formula  symmetry  theory  static dielectric constant
Na2CuV2O4F6·2H2O  P21/c  r2SCAN and HSE06  7.6